DFT results

| Compound | Symmetry | Method | Result |
|---|---|---|---|
| RbLi2F3 | I4/mmm | r2SCAN meta-GGA | elastic constant (C11) 83.8 GPa; elastic constant (C12) 75.2 GPa; elastic constant (C13) 16.2 GPa; elastic constant (C33) 95.4 GPa; elastic constant (C44) 20.9 GPa; elastic constant (C66) 71.5 GPa |
| C7H4N2O2S2 | P2_1/c | r²SCAN+rVV10 shifted to the HSE06 gap | refractive index at long wavelengths 2.07; electronic permittivity 4.27; refractive index at 589 nm 2.25; birefringence at long wavelengths 0.669; birefringence at 589 nm 0.885; Abbe number 5.2 |
| YMnZn11 | C2/m | r2SCAN meta-GGA | plasma frequency 3.57 eV; rms Fermi velocity 5.83 ×10⁵ m/s; resistivity times mean free path 24.7 ×10⁻¹⁶ Ω m²; lowest plasma frequency 3.11 eV; highest plasma frequency 4.17 eV; resistivity times mean free path along best axis 19.8 ×10⁻¹⁶ Ω m² |
| CaIrF6 | C2/m | r2SCAN meta-GGA | energy of formation -2.64 eV/atom |
| C7H15ClN2O | P2_1 | r²SCAN+rVV10 | mean Bader basin volume (C) 8.5 Å³; mean Bader basin volume (H) 5.7 Å³; mean Bader basin volume (O) 16.9 Å³; mean Bader basin volume (N) 15.7 Å³; mean Bader basin volume (Cl) 33.4 Å³ |
| C12H13N3O4 | Cc | r²SCAN+rVV10 | bulk modulus 16 GPa |
| GaCr2VO6 | R3 | r²SCAN+U | elastic constant (C11) 376 GPa; elastic constant (C12) 170 GPa; elastic constant (C13) 163 GPa; elastic constant (C33) 351 GPa; elastic constant (C44) 107 GPa; elastic constant (C14) -7.6 GPa |
| Ce2Mn3Cu9P7 | P-6 | r2SCAN meta-GGA | largest spin moment within a sphere 3.91 μB |
| Ti2MoNi9 | P4/mmm | r2SCAN meta-GGA | energy of formation -0.24 eV/atom |
| C8H6N3NaO2 | C2/c | r²SCAN+rVV10 | bulk over shear modulus 2.33; longitudinal sound speed 4.06 km/s; transverse sound speed 2.12 km/s; mean sound speed 2.37 km/s; Debye temperature 329 K; minimum lattice thermal conductivity 1.0 W/(m K) |
| LaMgSn | P63/mmc | r2SCAN meta-GGA | wavelength (dip in reflectance) 550 nm; reflectance (dip in reflectance) 42 % |
| Cs2NaTbBr6 | Fm-3m | r²SCAN+rVV10 | electron density of states mass 3.7 m_e; effective density of conduction states at 300 K 1.8e+20 per cm³; distance to the next conduction band 0.00 eV; hole mass 1.8 m_e; hole density of states mass 7.0 m_e; effective density of valence states at 300 K 4.6e+20 per cm³ |
| sodium hexafluorovanadate(III) | P2_1/c | r²SCAN+U | mean Bader basin volume (Na) 8.1 Å³; mean Bader basin volume (V) 7.7 Å³; mean Bader basin volume (F) 15.2 Å³ |
| Hf4NiCuP2 | Pm | r2SCAN meta-GGA | bulk modulus 171 GPa |
| Li3Co3CrO8 | C2/m | r²SCAN+U | energy of formation -1.73 eV/atom |
| LiBaUN3 | P2_1/m | r²SCAN + SOC | valence spin splitting 0.00 meV; valence spin splitting coefficient α 0.00 eV Å; conduction spin splitting 0.00 meV; conduction spin splitting coefficient α 0.00 eV Å |
| C9H14AgN3O5 | P-1 | r²SCAN+rVV10 | electrons per atom (filled shells, N 2p) 3.3; band centre from the valence band top (filled shells, N 2p) -6.47 eV; electrons per atom (filled shells, H 1s) 0.6; band centre from the valence band top (filled shells, H 1s) -6.57 eV |
| FeSn4 | P4/mmm | r2SCAN meta-GGA | mean Bader basin volume (Fe) 14.3 Å³; mean Bader basin volume (Sn) 26.6 Å³ |
| LaNi3Zn9 | C2/m | r2SCAN meta-GGA | states at the Fermi level per eV per atom of its element (La 5d) 1.45; states at the Fermi level per eV per atom of its element (La 4f) 0.072; states at the Fermi level per eV per atom of its element (Ni 3d) 0.57; states at the Fermi level per eV per atom of its element (Zn 3d) 0.011 |
| CuFeBr4 | I-4 | HSE06 hybrid DFT | sizes of the largest moments within atomic spheres (Fe) 3.91 μB; sizes of the largest moments within atomic spheres (Br) 0.12 μB |
| Hg4OF6 | P6_3mc | r2SCAN meta-GGA | r2SCAN gap without the coupling 0.66 eV |
| Zr3Fe8Ge | R3m | r2SCAN meta-GGA | volume 14.4 Å³/atom |
| Ti8CuBi2 | C2/m | r2SCAN meta-GGA | states at the Fermi level 0.69 per eV per atom |
| CsLaIn2Br6 | R3 | r²SCAN+rVV10 | field gradient Vzz (Cs) 6.38 ×10²¹ V/m²; field gradient's asymmetry (Cs) 0.00; quadrupole coupling size (Cs) 0.529 MHz; highest NQR line (Cs) 0.113 MHz; field gradient Vzz (La) 0.85 ×10²¹ V/m²; field gradient's asymmetry (La) 0.00 |
| Mg5RhAu2In2 | P4/mbm | r2SCAN meta-GGA | energy of formation -0.38 eV/atom |
| CrNi6Zn | P4/mmm | r2SCAN meta-GGA | mean Bader basin volume (Cr) 9.6 Å³; mean Bader basin volume (Ni) 11.2 Å³; mean Bader basin volume (Zn) 10.5 Å³ |
| potassium dichloroiodate(I) | P2_1/c | r²SCAN+rVV10 | electrons per atom (filled shells, K 3p) 6.0; band centre from the valence band top (filled shells, K 3p) -12.09 eV; electrons per atom (filled shells, I 5p) 4.8; band centre from the valence band top (filled shells, I 5p) -1.54 eV; electrons per atom (filled shells, Cl 3p) 5.5; band centre from the valence band top (filled shells, Cl 3p) -2.11 eV |
| Ba3Sc2Bi4 | C2/m | r²SCAN+rVV10 | shear modulus 15.6 GPa; Young's modulus 39.6 GPa; Poisson ratio 0.27; density 6.36 g/cm³; hydrostatic bulk modulus 27.7 GPa; universal anisotropy index 0.23 |
| Sc6AgTe2 | P-62m | r2SCAN meta-GGA | bulk modulus 75 GPa |
| Zr2VPd9 | P4/mmm | r2SCAN meta-GGA | states at the Fermi level 0.25 per eV per atom |
| MnPd6Cu | Fm-3m | r2SCAN meta-GGA | theoretical band gap 0.00 eV |
| La2CoSnO6 | C2/m | r²SCAN+U | energy of formation -2.77 eV/atom |